{"formula": "gas-phase ligand exchange between Ti(CH₃)Cl₃ and SiH(CH₃)₃ to form TiHCl₃ and Si(CH₃)₄", "xc": "transition-state theory with Eckart tunneling on ωB97M-V//ωB97X-D3(BJ)", "remark": "not checked against measurements", "log₁₀ reaction probability per collision (100 °C, high-pressure limit)": -23.8, "log₁₀ reaction probability per collision (200 °C, high-pressure limit)": -20.2, "log₁₀ reaction probability per collision (300 °C, high-pressure limit)": -17.8, "log₁₀ reaction probability per collision (400 °C, high-pressure limit)": -16.1}
{"formula": "polar orthorhombic (Pca21) HfO₂ with La on 6.25% of the cation sites and compensating vacancies on 1.56% of the O sites", "case": "in-plane lattice fixed to the polar phase's (001) plane at 0% biaxial strain, most stable orientation of this phase, one Hf₃₀La₂O₆₃ special quasirandom structure", "xc": "r2SCAN+rVV10", "remark": "not checked against measurements", "energy relative to the polar orthorhombic Pca2_1 film [meV per formula unit]": 0.0}
{"formula": "Ge(111), with one H on each top Ge atom", "case": "ordered monolayer of the alkene C8H8 (Ge-H* + R-CH=CH2 → Ge-CH2CH2R*, R = phenyl), 4.81 molecules per nm², 2 per cell", "xc": "rev-vdW-DF2", "remark": "this kind of calculation missed its lab check", "monolayer thickness (top atom of the uncoated surface to top atom of the molecules, excluding H) [Å]": 7.1}
{"formula": "wurtzite aluminum nitride", "case": "Hf-for-Al substitution neighboring an O-for-N substitution, charge +1, spin 1/2, about C1 symmetry, nucleus: Al with 4 N at 1.88 to 1.90 Å, 5.32 Å from the atom with the most spin", "xc": "HSE06 hybrid DFT", "remark": "the isotropic part lacks core polarization", "isotropic component of the aluminum-27 hyperfine interaction [MHz]": 25.0, "b(²⁷Al) = (A∥ − A_iso)/2 [MHz]": 1.67}
{"formula": "non-crystalline Mo₅₄Si₃₆N₁₀", "case": "melt-quench model", "xc": "DFT (PBEsol)", "remark": "a learned potential made the glass", "typical dNN(N–N) [Å]": 3.27, "typical N-to-nearest-Si distance [Å]": 2.63, "typical N-to-nearest-Mo distance [Å]": 2.02, "typical dNN(Si–Si) [Å]": 2.49, "typical Si-to-nearest-Mo distance [Å]": 2.47, "typical dNN(Mo–Mo) [Å]": 2.71}
{"formula": "Σ5 (210)[001] symmetric tilt GB in CsCl-type RuAl with P on Ru sites", "case": "0.84 solute atoms/nm²", "xc": "r2SCAN meta-GGA", "remark": "not checked against measurements", "ΔE_seg, most stable site, referenced to the like site in bulk RuAl (negative for binding) [eV]": -2.58}
{"formula": "In-Ga-Zn oxide (amorphous, 2:3:1 metal atomic ratio)", "case": "In atom (with a share of the trapped electrons; neighbours O at 2.06, 2.14 and 2.15 Å; nearest metal In at 2.84 Å; 1.44 Å from the defect) at an O vacancy (charge 0; the missing O was bonded to 3 In; nearest metals In at 1.4 Å, In at 2.1 Å, In at 2.2 Å, Ga at 3.1 Å and Zn at 3.3 Å)", "xc": "LAK ΔSCF on r2SCAN geometries", "remark": "not checked against measurements; a learned potential made the glass", "In 3d core-level shift (CLS) from the mean In binding energy in the pristine film [eV]": -0.60}
{"formula": "beta-silicon nitride", "sg": "P6₃/m", "case": "C-for-Si substitution neighboring a Ge-for-Si substitution, charge -1, spin 1/2, about C1 symmetry, nucleus: N with 2 Si at 1.63 Å, 2.45 Å from the atom with the most spin", "xc": "HSE06 hybrid DFT", "atomic p spin population ρp (PAW sphere) [electrons]": 0.016}